Simulation summary

Within r2SCAN meta-GGA, cobalt digermanide in C2/m is found to have an interband ε2 (3 eV) of 23 and an interband ε2 (5 eV) of 15. RuIr4Ga5 in P4/mmm was studied in r2SCAN meta-GGA, where its interband ε2 (3 eV) equals 14 and its interband ε2 (5 eV) equals 7.3. ScPtSi in P-62m was studied in r2SCAN meta-GGA, where its interband ε2 (0.5 eV) equals 37, its interband ε2 (0.75 eV) equals 17, its interband ε2 (1 eV) equals 13, its interband ε2 (1.25 eV) equals 14, its interband ε2 (1.5 eV) equals 16 and its interband ε2 (2 eV) equals 14. Within r2SCAN meta-GGA, Sr2Ag in I4/mcm is found to have an interband ε2 (0.5 eV) of 53, an interband ε2 (0.75 eV) of 43, an interband ε2 (1 eV) of 28, an interband ε2 (1.25 eV) of 18, an interband ε2 (1.5 eV) of 11 and an interband ε2 (2 eV) of 5.4. YSc8 in I4/mmm was studied in r2SCAN meta-GGA, where its interband ε2 (3 eV) equals 9.3 and its interband ε2 (5 eV) equals 2.7. Sr2Pt4GaGe3 in P-4m2 was studied in r2SCAN meta-GGA, where its interband ε2 (3 eV) equals 6.7 and its interband ε2 (5 eV) equals 5.7. Within r2SCAN meta-GGA, Mg3Co2P2 in Cmcm is found to have an interband ε2 (3 eV) of 9.2 and an interband ε2 (5 eV) of 7.2. SrSn2 in Fd-3m was studied in r2SCAN meta-GGA, where its interband ε2 (3 eV) equals 9.0 and its interband ε2 (5 eV) equals 5.3. Within r2SCAN meta-GGA, ScCu8Zn4 in I4/mmm is found to have an interband ε2 (0.5 eV) of 110, an interband ε2 (0.75 eV) of 81, an interband ε2 (1 eV) of 51, an interband ε2 (1.25 eV) of 27, an interband ε2 (1.5 eV) of 18 and an interband ε2 (2 eV) of 11. Hf4Cu2S in C2/m was studied in r2SCAN meta-GGA, where its interband ε2 (0.5 eV) equals 60, its interband ε2 (0.75 eV) equals 44, its interband ε2 (1 eV) equals 34, its interband ε2 (1.25 eV) equals 29, its interband ε2 (1.5 eV) equals 22 and its interband ε2 (2 eV) equals 16. Within r2SCAN meta-GGA, Ca2Co2RhIr2B4 in Fmmm is found to have an interband ε2 (3 eV) of 10 and an interband ε2 (5 eV) of 8.5. Within r2SCAN meta-GGA, Sr2Rh4PdSb3 in P-4m2 is found to have an interband ε2 (0.5 eV) of 54, an interband ε2 (0.75 eV) of 34, an interband ε2 (1 eV) of 27, an interband ε2 (1.25 eV) of 26, an interband ε2 (1.5 eV) of 21 and an interband ε2 (2 eV) of 14. Within r2SCAN meta-GGA, Ca2LaAl9 in R-3m is found to have an interband ε2 (0.5 eV) of 117, an interband ε2 (0.75 eV) of 75, an interband ε2 (1 eV) of 59, an interband ε2 (1.25 eV) of 46, an interband ε2 (1.5 eV) of 40 and an interband ε2 (2 eV) of 24. Within r2SCAN meta-GGA, ZrAgZn14 in Amm2 is found to have an interband ε2 (0.5 eV) of 113, an interband ε2 (0.75 eV) of 88, an interband ε2 (1 eV) of 66, an interband ε2 (1.25 eV) of 54, an interband ε2 (1.5 eV) of 46 and an interband ε2 (2 eV) of 34. Within r2SCAN meta-GGA, YZn2 in Fd-3m is found to have an interband ε2 (3 eV) of 7.2 and an interband ε2 (5 eV) of 10. YPtSi in I4_1md was studied in r2SCAN meta-GGA, where its interband ε2 (0.5 eV) equals 49, its interband ε2 (0.75 eV) equals 38, its interband ε2 (1 eV) equals 27, its interband ε2 (1.25 eV) equals 24, its interband ε2 (1.5 eV) equals 15 and its interband ε2 (2 eV) equals 11. Within r²SCAN+rVV10, Au2P2Se6 in C2/m is found to have an interband ε2 (3 eV) of 5.3 and an interband ε2 (5 eV) of 7.4. Within r2SCAN meta-GGA, SrY2Ir9 in R-3m is found to have an interband ε2 (0.5 eV) of 112, an interband ε2 (0.75 eV) of 62, an interband ε2 (1 eV) of 53, an interband ε2 (1.25 eV) of 41, an interband ε2 (1.5 eV) of 41 and an interband ε2 (2 eV) of 31. Within r2SCAN meta-GGA, Ti2MoCo in P4/mmm is found to have an interband ε2 (3 eV) of 20 and an interband ε2 (5 eV) of 11. Within r2SCAN meta-GGA, Li13In3 in Fd-3m is found to have an interband ε2 (0.5 eV) of 121, an interband ε2 (0.75 eV) of 123, an interband ε2 (1 eV) of 60, an interband ε2 (1.25 eV) of 31, an interband ε2 (1.5 eV) of 16 and an interband ε2 (2 eV) of 4.5. SrNi2In in R-3m was studied in r2SCAN meta-GGA, where its interband ε2 (0.5 eV) equals 14, its interband ε2 (0.75 eV) equals 11, its interband ε2 (1 eV) equals 15, its interband ε2 (1.25 eV) equals 11, its interband ε2 (1.5 eV) equals 11 and its interband ε2 (2 eV) equals 12. Within r2SCAN meta-GGA, nickel in I4/mmm is found to have an interband ε2 (3 eV) of 9.1 and an interband ε2 (5 eV) of 3.8. ditungsten trinitride in Cm was studied in r2SCAN meta-GGA, where its interband ε2 (0.5 eV) equals 3.7, its interband ε2 (0.75 eV) equals 3.9, its interband ε2 (1 eV) equals 3.9, its interband ε2 (1.25 eV) equals 4.4, its interband ε2 (1.5 eV) equals 7.9 and its interband ε2 (2 eV) equals 9.7. Within r²SCAN+rVV10, BaInBi4 in F-43m is found to have an interband ε2 (0.5 eV) of 158, an interband ε2 (0.75 eV) of 68, an interband ε2 (1 eV) of 37, an interband ε2 (1.25 eV) of 24, an interband ε2 (1.5 eV) of 22 and an interband ε2 (2 eV) of 18.